First-principles data

Crystal, Space group, Method, Remark, Result
Ru (10-10)/WSSe monolayer (S side down) junction, -, r2SCAN+rVV10 with HSE06 band edges, "this method failed a lab check: a barrier's change between two contacts, against spectra", Ec − EF at the interface 0.684 eV; EF − Ev at the interface 1.25 eV
I-42d CdSnAs2 (110)/F-43m CdS (110), -, r2SCAN+rVV10, -, ideal work of separation (W_sep) 1.16 J/m^2; minimum interfacial distance 2.53 Å; interface dipole Δ -0.263 eV
Cmcm ZrGe2 (010)/Fm-3m LaP (100), -, r2SCAN+rVV10, -, minimum interfacial distance 2.44 Å; interface dipole Δ 0.833 eV
"Pm-3m CoAl(110) on Fm-3m HfN(100), fit 2", -, r2SCAN+rVV10, -, ideal work of separation (W_sep) 2.70 J/m^2; minimum interfacial distance 2.05 Å; contact potential difference 2.80 eV
Nb3Al2C, "P4_132, cubic", r²SCAN, -, density 6.41 g/cm^3; energy relative to competing phases -24 meV atom⁻¹; atomization energy per atom 6.24 eV/atom; electronic density of states at the Fermi level N(EF) 0.29 per eV per atom
arsenene on Bi2Te3, -, HSE06 with r2SCAN's spin-orbit shift, -, theoretical energy gap of the top layer 2.12 eV
Fm-3m Pt (111)/P6_3mc CdSe (10-10), -, r2SCAN+rVV10, this method failed a lab check: work of separation, ideal work of separation (W_sep) 1.58 J/m^2
Pm-3m Ti3InN (111)/Cmcm CaTi2O4 (010), -, r2SCAN+rVV10, -, ideal work of separation (W_sep) 3.19 J/m^2; minimum interfacial distance 2.11 Å; contact potential difference 1.09 eV